DFT results

Rb2InLaS4 [P2/m] by GGA-PBEsol → hole mass (harmonic mean over directions) 0.630 m_e, shear modulus (Hill average) 20.93 GPa, Young's modulus (Hill average) 53.96 GPa, Poisson's ratio (Hill average) 0.289, longitudinal speed of sound in a polycrystal 4.102 km/s